Calculated properties

aqueous [Pb(C6H4N3)(H2O)4]⁺ ion, square pyramidal, singlet, ligand bound by 1 ring N; ligand, in any protonation state: benzotriazole by B3LYP-D4/C-PCM with 12 explicit outer waters (remark: a structure keeps a stray imaginary mode) => mean bond length from Pb to the ligand's ring N 2.494 Å, mean bond length from Pb to water 2.634 Å, number of hydrogen bonds donated to the outer waters 5, number of hydrogen bonds accepted from the outer waters 5
[Pb(C3H4N2)(H2O)3]²⁺ dissolved in water, seesaw, singlet, ligand bound by 1 ring N, protonated at ring N; ligand, in any protonation state: imidazole by B3LYP-D4/C-PCM with 12 explicit outer waters => mean bond length from Pb to the ligand's ring N 2.427 Å, mean bond length from Pb to water 2.530 Å, number of hydrogen bonds donated to the outer waters 7, number of hydrogen bonds accepted from the outer waters 1